First-principles data

Task: estimate the DFT-r2SCAN result for Sb substituting for Si at the coincidence interface of B20 CoSi(001) with Ta-terminated WC-type TaN(0001) (preferred site, area per solute 1.54 nm², surface cell ratio 8:21, relative rotation 0°, residual TaN strain -0.5% / -1.5%) (remark: an idealized interface, with no sites tried inside the TaN; the host has moments that may be an artifact; the interface was relaxed in a higher electronic state).
Answer: shortest Sb-Co distance from the solute 2.40 Å, shortest Sb-Si distance from the solute 2.84 Å, shortest Sb-Ta distance from the solute 2.89 Å, Bader charge of the Sb solute 0.08 e and Voronoi volume of the Sb solute 13.8 Å³

Q: What does DFT-r2SCAN give for Sb in place of Si at the Σ = 5 (310) symmetric tilt grain boundary (tilt axis [001]) in fluorite CoSi2 (optimal segregation site, A = 0.89 nm² per solute atom)?
A: The shortest Sb-Co distance from the solute is 2.44 Å, the shortest Sb-Si distance from the solute is 2.65 Å, the Bader charge of the Sb solute is 0.30 e and the Voronoi volume of the Sb solute is 16.3 Å³.